DFT results

| Crystal | Symmetry | Case | Theory | Remark | Result |
|---|---|---|---|---|---|
| Co₂CuPd₂V₃ | P4/mmm | - | DFT (PBEsol) | - | formation energy -0.18 eV per atom |
| VW | Pm3̄m | (111)-oriented surface | DFT (r2SCAN) | - | surface energy 3.53 J m⁻² |
| Fe₄Ir₆Sn₈Ta₇Ti | R3m | - | DFT (r2SCAN) | - | ρ_calc 12.79 g/cm3; signed distance to the hull of all other phases (positive above) 48 meV atom⁻¹; cohesive energy per atom 6.11 eV per atom; electronic DOS g(E_F) 0.22 per eV per atom |
| ClSV | P2₁/m | (001)-oriented surface | r²SCAN+rVV10 | - | surface energy 0.14 J m⁻² |
| O₅SbW | P2₁/c | - | r²SCAN+rVV10 | - | calculated bandgap 1.88 eV |
| AcAgAlNbO₆ | R3 | - | hybrid DFT (HSE06) | - | calculated smallest valence-to-conduction band separation at the same k-point 4.07 eV |
| In₂Te₅V₂ | P6̄m2 | - | r²SCAN+rVV10 | - | mean atomic volume 30.1 Å³ per atom |
| BaCoN | Pnma | - | DFT (r2SCAN) | - | mean atomic volume 20.8 Å³ per atom |
| CoLiMnSb | F4̄3m | - | DFT (r2SCAN) | - | maximum local magnetic moment 3.72 μ_B; μ_0M_s 0.85 T; unsigned degree of spin polarisation at E_F 100 %; ferromagnetic stabilization energy relative to the lowest competing magnetic order 130.9 meV per magnetic atom |
| BaAgCuTiSe4 | I-4 | (101) surface | DFT (r2SCAN) | perhaps lowered by a distortion | surface energy 0.33 J m⁻² |
| CaN₂NiSn | P2₁/m | - | DFT (r2SCAN) | - | formation energy -0.41 eV per atom |
| B₃Br₂N₃Sb₂Te₂ | P321 | - | diffusion Monte Carlo on cohesion (with LDA's fixed nodes) | - | DMC atomization energy per atom 4.66 eV per atom |